r2SCAN run on CaAs2 in Cmcm finished: average Bader charge of Ca = 1.40 e, average Bader charge of As = -0.70 e
r2SCAN+U+rVV10 run on FeBa2O3Br in P4/nmm finished: average Bader charge of Ba = 1.53 e, average Bader charge of Fe = 1.77 e, average Bader charge of O = -1.36 e, average Bader charge of Br = -0.76 e
r2SCAN+rVV10 run on Ti2AgTe4 in P2/m finished: average Bader charge of Ag = 0.26 e, average Bader charge of Ti = 1.46 e, average Bader charge of Te = -0.80 e
r2SCAN run on Co3Ni3S8 in R-3m finished: average Bader charge of Ni = 0.60 e, average Bader charge of Co = 0.77 e, average Bader charge of S = -0.51 e
r2SCAN run on LiKCN2 in P2/c finished: average Bader charge of K = 0.84 e, average Bader charge of Li = 0.89 e, average Bader charge of C = 1.61 e, average Bader charge of N = -1.67 e
r2SCAN run on KAlAs2O7 in P-1 finished: average Bader charge of K = 0.89 e, average Bader charge of Al = 2.62 e, average Bader charge of As = 2.85 e, average Bader charge of O = -1.32 e
r2SCAN+rVV10 run on HfLa2Cs2Se6 in C2/m finished: average Bader charge of Cs = 0.80 e, average Bader charge of La = 1.84 e, average Bader charge of Hf = 2.14 e, average Bader charge of Se = -1.24 e
r2SCAN run on Zn4CuPd15 in P4/mmm finished: average Bader charge of Pd = -0.18 e, average Bader charge of Cu = 0.32 e, average Bader charge of Zn = 0.58 e